First-principles data

Formula	Space group	System	Functional	Computed E_gap [eV]
rhombohedral Ni5Fe2	R-3m, #166	(11-20) surface, 3.7 Å film	DFT-r2SCAN	0.00